Calculated properties

According to DFT-r2SCAN, the (0001) hexagonal Sc2Hf3Si3C surface (No. 193) has a surface formation energy of 1.90 J m⁻².
At the DFT-r2SCAN level, the (310) cubic PaRu3B surface (No. 221) shows a surface formation energy of 2.62 J m⁻².
At the r2SCAN+rVV10 level, the (102) monoclinic ordered Cd0.25Zn0.75Se surface (No. 5) shows a surface formation energy of 0.52 J m⁻².
At the r2SCAN+rVV10 level, the (011) surface of NbSeBr3 (P2/c) shows a surface formation energy of 0.19 J m⁻².
At the DFT-r2SCAN level, the (311) orthorhombic Tm5Pb2Ge2 surface (No. 64) shows a surface formation energy of 1.23 J m⁻².
At the r2SCAN+rVV10 level, the (031) alpha-nitrogen(III) fluoride surface (No. 62) shows a surface formation energy of 0.10 J m⁻².
According to DFT-r2SCAN, the (210) cubic TiIr2Zn surface (No. 225) has a surface formation energy of 2.71 J m⁻².
At the DFT-PBEsol level, a (20-1) slab of monoclinic Ac2O3 (actinium(III) oxide) (No. 12) shows a surface formation energy of 0.85 J m⁻².